Compound; System; Method; Remark; Result
(01-12) surface of InF3; reaction In(N2H4)* + 3 F* → In vacancy + InF3(N2H4)(g) at a top In atom (originally bonded to 6 F), periodic surface cell, 1.17 nm² in area; rev-vdW-DF2//r2SCAN+rVV10; not checked against measurements; energy cost of releasing the etch product from the surface into the gas phase 4.34 eV
In2O3 (amorphous); "O atom (bonded to 3 In; to 4 In without the defect; 2.66 Å from the defect) at an O vacancy (charge +2; the missing O was bonded to 3 In; nearest metals In at 2.3 Å, In at 2.3 Å, In at 2.6 Å, In at 3.0 Å and In at 3.5 Å)"; HSE06 on r2SCAN geometries; "such values missed their lab check; a learned potential made the glass; includes a lasting rearrangement of the glass"; ¹⁷O NMR quadrupolar coupling parameter C_Q 5.53 MHz